First-principles data

According to DFT (PBEsol), tetragonal CdPPd$_{5}$ [P4/mmm] (on the lattice of Pd5GaP) has an electronic density of states near the Fermi level (within about 0.2 eV) of 0.351 states/eV per atom. At the DFT (PBEsol) level, hexagonal LaMg$_{3}$ [P6$_{3}$/mmc] shows an electronic density of states near the Fermi level (within about 0.2 eV) of 0.942 states/eV per atom. According to HISS, rock-salt InAs [Fm-3m] (-1% biaxial strain in the (001) plane) has an electronic density of states near the Fermi level (within about 0.2 eV) of 0.449 states/eV per atom, an average Fermi velocity of 9.000 10⁵ m/s, an energy relative to the unstrained structure of 2.145 meV atom⁻¹ and a mean in-plane normal stress in the tension-positive convention of -1.611 GPa. At the r2SCAN+rVV10 level, NbMo2Se2Te4 [P3m1] (-4.5% biaxial strain in the (0001) plane) shows an electronic density of states near the Fermi level (within about 0.2 eV) of 0.431 states/eV per atom, an energy relative to the unstrained structure of 55.54 meV atom⁻¹ and a mean in-plane normal stress in the tension-positive convention of -8.550 GPa. At the DFT (PBEsol) level, rhombohedral CaF$_{6}$Rh [R$\bar{3}$] shows an electronic density of states near the Fermi level (within about 0.2 eV) of 0.916 states/eV per atom, a spin polarization near the Fermi level of -98.57 % and a maximum atom-resolved spin moment of 0.587 μ_B. According to WC, tetragonal MoNb$_{4}$ [I4/m] has an electronic density of states near the Fermi level (within about 0.2 eV) of 1.163 states/eV per atom. According to HSE06 hybrid DFT, tetragonal Ga$_{2}$MgSrZn [I$\bar{4}$m2] has an electronic density of states near the Fermi level (within about 0.2 eV) of 0.385 states/eV per atom. According to r2SCAN+SOC, rhombohedral As$_{3}$In$_{5}$NSb [R3m] (at 2 GPa) has an electronic density of states near the Fermi level (within about 0.2 eV) of 0.072 states/eV per atom. At the r2SCAN+D3(BJ)-ATM level, tetragonal ordered Hf$_{0.5}$Zr$_{1.5}$Au [P4mm] shows an electronic density of states near the Fermi level (within about 0.2 eV) of 0.400 states/eV per atom. According to HSE06 hybrid DFT, tetragonal LaSnZn [P4/nmm] (on the lattice of MgLaSn) has an electronic density of states near the Fermi level (within about 0.2 eV) of 0.569 states/eV per atom. According to DFT-LDA, SrCdAg5 [I-4m2] (remark: doubtful) has an electronic density of states near the Fermi level (within about 0.2 eV) of 0.405 states/eV per atom. According to HSE06 hybrid DFT, tetragonal SnTa$_{3}$ [P4/mmm] has an electronic density of states near the Fermi level (within about 0.2 eV) of 0.699 states/eV per atom and an average Fermi velocity of 3.629 10⁵ m/s. According to AM05, rhombohedral AuIn$_{4}$Sb$_{5}$ [R3m] has an electronic density of states near the Fermi level (within about 0.2 eV) of 0.429 states/eV per atom. According to HSE12, cubic InMgRh$_{2}$ [Fm$\bar{3}$m] has an electronic density of states near the Fermi level (within about 0.2 eV) of 0.226 states/eV per atom and an average Fermi velocity of 10.69 10⁵ m/s. According to r2SCAN+SOC, rhombohedral Cu$_{5}$Ru [R32] has an electronic density of states near the Fermi level (within about 0.2 eV) of 0.747 states/eV per atom. According to WC, tetragonal CoPtSi$_{4}$ [P4/mmm] has an electronic density of states near the Fermi level (within about 0.2 eV) of 0.211 states/eV per atom.